Pt-Ag compound Pt$_7$Ag$_5$ (No. 10), neutral $\mathrm{Ag_{Pt}}$ (next to 5 Ag and 7 Pt), Pt-rich environment, 24 atoms per supercell by r2SCAN+SOC (remark: doubtful: it includes the strain energy of another functional's geometry) => ΔE$_f$ -0.18 eV
In$_4$GaTe$_4$Se (No. 44), neutral $\mathrm{V_{Te}}$ (site 1 of 4), 30-atom cell, chemical potentials of the pure elements by mBEEF (remark: doubtful: it includes the strain energy of another functional's geometry) => ΔE$_f$ 1.27 eV
titanium tungsten aluminum carbide Ti$_3$W$_3$Al$_2$C$_4$ (No. 156), neutral $\mathrm{V_{C}}$ (site 4 of 4), 48-atom cell, chemical potentials of the pure elements by PET-OMat-S (machine-learned potential) => ΔE$_f$ 2.13 eV
Ti-Cu-Al compound TiCu$_2$Al (No. 99), neutral $\mathrm{V_{Al}}$ (site 2 of 3), 48-atom cell, chemical potentials of the pure elements by DFT (PBEsol) (remark: doubtful) => ΔE$_f$ 0.60 eV
barium gallium oxide Ba$_4$Ga$_2$O (No. 11), neutral $\mathrm{V_{Ga}}$ (6-fold site), 28-atom cell, chemical potentials of the pure elements by r2SCAN+SOC (remark: doubtful: it includes the strain energy of another functional's geometry) => ΔE$_f$ 1.20 eV
LaIrSbO6 (P312), neutral O interstitial, 27-atom cell, from the pure elements by hybrid DFT (HSE06) (remark: doubtful: it includes the strain energy of another functional's geometry) => ΔE$_f$ 0.82 eV
Pt3Pd3GeSi2 (P3), neutral Pt-on-Pd antisite, 27-atom cell, from the pure elements by hybrid DFT (HSE06) (remark: doubtful: it includes the strain energy of another functional's geometry) => ΔE$_f$ 0.27 eV
YIn7 (Fm-3m), neutral In-on-Y antisite, 32-atom cell, Y-rich by DFT (r2SCAN) => ΔE$_f$ 2.51 eV
Hf2PdNi9 (P4/mmm), neutral Pd vacancy, 48-atom cell, from the pure elements by DFT (r2SCAN) => ΔE$_f$ 1.41 eV
barium platinum arsenide BaPt$_2$As$_2$ (No. 139), neutral $\mathrm{H_{i}}$, 25-atom cell, chemical potentials of the pure elements by DFT (r2SCAN) => ΔE$_f$ -0.24 eV
SrSnGeO$_5$ (No. 15), neutral $\mathrm{H_{i}}$, 32-atom cell, chemical potentials of the pure elements by hybrid DFT (HSE06) (remark: doubtful: it includes the strain energy of another functional's geometry) => ΔE$_f$ 2.00 eV
scandium silver zirconium selenide ScAgZrSe$_4$ (No. 74), neutral $\mathrm{V_{Sc}}$, 28-atom cell, chemical potentials of the pure elements by DFT (PBEsol) => ΔE$_f$ 6.36 eV
Hf-Co compound Hf$_3$Co (No. 63), neutral $\mathrm{V_{Co}}$, Co-rich environment, 24 atoms per supercell by hybrid DFT (HSE06) (remark: doubtful: it includes the strain energy of another functional's geometry) => ΔE$_f$ 0.83 eV
cesium calcium selenide Cs$_2$CaSe$_2$ (No. 15), neutral $\mathrm{V_{Ca}}$, 30-atom cell, chemical potentials of the pure elements by DFT (PBEsol) => ΔE$_f$ 5.65 eV
magnesium ruthenium cobalt germanide MgRuCoGe (No. 216), neutral $\mathrm{Ge_{Mg}}$, 32-atom cell, chemical potentials of the pure elements by DFT (PBEsol) => ΔE$_f$ -1.15 eV
Nb-Ru-Pt compound Nb$_{14}$RuPt (No. 65), neutral $\mathrm{H_{i}}$, 32-atom cell, chemical potentials of the pure elements by SOGGA (remark: doubtful: it includes the strain energy of another functional's geometry) => ΔE$_f$ -0.60 eV